Simulation summary

Within r2SCAN+rVV10, a free-standing (001) film of 6 cation layers cut from polar orthorhombic (Pca21) ZrO2 (polar axis c, 1×2 cell, with 2 × (OH⁻ added on the positive face and H⁺ added on the negative face), doped with 1 Sn for Zr per 53 Å² cell, dopants in the middle layers) (remark: not checked against measurements; sensitive to the arrangement of H; the k-mesh can miss a band edge) is found to have an ionisation energy (polarization's positive face) of 6.87 eV, an ionisation energy (polarization's negative face) of 5.83 eV, an electron affinity (polarization's positive face) of 2.74 eV, an electron affinity (polarization's negative face) of 1.70 eV and a calculated band gap (counting any surface states) of 4.1 eV.

a substrate-free Hf<sub>0.5</sub>Zr<sub>0.5</sub>O<sub>2</sub> film 6 cation layers thick, cut parallel to the (101) plane of the tetragonal P42/nmc crystal (indexed on a 3.6 × 3.6 × 5.2 Å cell, Hf and Zr in alternate planes, bare, doped with 1 Zn for Hf and 1 O vacancy per 45 Å² cell, dopants in the outermost cation layer) was studied in one-shot HSE06 on r2SCAN+rVV10 orbitals and geometries (remark: not checked against measurements; the doped film is only metastable; the k-mesh can miss a band edge), where its ionisation energy (face near the dopants) equals 7.39 eV, its ionisation energy (far face) equals 7.47 eV, its electron affinity (face near the dopants) equals 2.46 eV, its electron affinity (far face) equals 2.54 eV and its calculated band gap (counting any surface states) equals 4.9 eV.

Within HSE06 on r2SCAN+rVV10 geometries, a free-standing (100) film of 6 cation layers cut from antipolar orthorhombic (Pbca) Hf0.5Zr0.5O2 (indexed on a 10.0 × 5.2 × 5.1 Å cell, Hf and Zr in alternate planes, with 2 HCl taken up on each face per 27 Å² cell) (remark: not checked against measurements; sensitive to the arrangement of H; the k-mesh can miss a band edge) is found to have an ionisation energy (mean of both faces) of 8.64 eV, an electron affinity (mean of both faces) of 3.94 eV and a calculated band gap (counting any surface states) of 4.7 eV.

Within r2SCAN+rVV10, a free-standing (100) film of 7 cation layers cut from rock salt (Fm-3m) MgO (3×3 cell, bare, doped with 1 Zn for Mg per 79 Å² cell, dopants in the outermost cation layer) (remark: not checked against measurements; the k-mesh can miss a band edge) is found to have an ionisation energy (face near the dopants) of 5.12 eV, an ionisation energy (far face) of 5.05 eV, an electron affinity (face near the dopants) of 1.34 eV, an electron affinity (far face) of 1.27 eV and a calculated band gap (counting any surface states) of 3.8 eV.

a free-standing (100) film of body-centred-tetragonal AlN, space group P42/mnm, 6 cation layers thick (indexed on a 5.3 × 5.3 × 3.1 Å cell, 2×1 cell, with 3 H2O taken up on each face per 33 Å² cell) was studied in r2SCAN+rVV10 (remark: the same calculation in HSE06 missed its lab check; sensitive to the arrangement of H; the k-mesh can miss a band edge), where its ionisation energy (from the bulk band edge, mean of both faces) equals 5.49 eV.

Within one-shot HSE06 on r2SCAN+rVV10 orbitals and geometries, a free-standing (111) film of 6 cation layers cut from monoclinic (P21/c) ZrO2 (bare, doped with 1 Sr for Zr and 1 O vacancy per 49 Å² cell, dopants in the second cation layer) (remark: not checked against measurements; includes a lasting rearrangement of the host; the k-mesh can miss a band edge) is found to have an ionisation energy (face near the dopants) of 7.33 eV, an ionisation energy (far face) of 7.85 eV, an electron affinity (face near the dopants) of 2.08 eV, an electron affinity (far face) of 2.60 eV and a calculated band gap (counting any surface states) of 5.2 eV.

Within one-shot HSE06 on r2SCAN+rVV10 orbitals and geometries, a free-standing (001) film of 6 cation layers cut from α-PbO2-type (Pbcn) GeO2 (indexed on a 4.3 × 5.3 × 4.8 Å cell, bare) (remark: not checked against measurements; the k-mesh can miss a band edge) is found to have an ionisation energy (mean of both faces) of 9.96 eV and an electron affinity (mean of both faces) of 5.59 eV.

Within one-shot HSE06 on r2SCAN+rVV10 orbitals and geometries, free-standing GeO<sub>2</sub> in the rutile structure (P42/mnm, (110) slab, thickness = 6 cation layers) (2×1 cell, bare, doped with 1 Hf for Ge per 36 Å² cell, dopants in the outermost cation layer) (remark: not checked against measurements; the k-mesh can miss a band edge) is found to have an ionisation energy (face near the dopants) of 8.71 eV, an ionisation energy (far face) of 8.95 eV, an electron affinity (face near the dopants) of 5.52 eV, an electron affinity (far face) of 5.76 eV and a calculated band gap (counting any surface states) of 3.2 eV.

Within one-shot HSE06 on r2SCAN+rVV10 orbitals and geometries, an unsupported w-GaN(0001) film (P6_3mc, 6 cation layers) (2×2 cell, with 3 × (OH⁻ added on the positive face and H⁺ added on the negative face) per 35 Å² cell) (remark: this method missed its lab check; sensitive to the arrangement of H; the k-mesh can miss a band edge) is found to have an ionisation energy (from the bulk band edge, polarization's positive face) of 5.68 eV.

Within one-shot HSE06 on r2SCAN+rVV10 orbitals and geometries, a 6-cation-layer (0001) free-standing slab of La<sub>2</sub>O<sub>3</sub> in the hexagonal P-3m1 phase (indexed on a 3.9 × 3.9 × 6.1 Å cell, 2×2 cell, bare) (remark: this method missed its lab check; the k-mesh can miss a band edge) is found to have an ionisation energy (from the bulk band edge, mean of both faces) of 6.39 eV.

Within one-shot HSE06 on r2SCAN+rVV10 orbitals and geometries, a substrate-free ZrO<sub>2</sub> film 6 cation layers thick, cut parallel to the (101) plane of the tetragonal P42/nmc crystal (indexed on a 3.6 × 3.6 × 5.2 Å cell, bare, doped with 2 Lu for Zr and 1 O vacancy per 45 Å² cell, dopants in the second cation layer) (remark: not checked against measurements; the k-mesh can miss a band edge; 4f levels left out) is found to have an ionisation energy (face near the dopants) of 6.93 eV, an ionisation energy (far face) of 7.89 eV, an electron affinity (face near the dopants) of 1.44 eV, an electron affinity (far face) of 2.40 eV and a calculated band gap (counting any surface states) of 5.5 eV.

Within r2SCAN+rVV10, a Pca2_1 HfO<sub>2</sub> (010) slab in vacuum (6 cation layers) (polar axis c, 2×1 cell, bare, doped with 2 Gd for Hf and 1 O vacancy per 53 Å² cell, dopants in the middle layers) (remark: not checked against measurements; includes the doped film's leaving its phase; the k-mesh can miss a band edge; 4f levels left out) is found to have an ionisation energy (face with the higher vacuum level before doping) of 7.86 eV, an ionisation energy (face with the lower vacuum level before doping) of 8.20 eV, an electron affinity (face with the higher vacuum level before doping) of 3.93 eV, an electron affinity (face with the lower vacuum level before doping) of 4.26 eV and a calculated band gap (counting any surface states) of 3.9 eV.